| compound | method | remark | bond-breaking enthalpy at 298 K [kJ mol⁻¹] |
|---|---|---|---|
| the gas-phase reaction GaMe2(SiH3) → GaMe(SiH3) + Me | CCSD(T)//PBE0-D3(BJ) | not checked against measurements | 309.3 |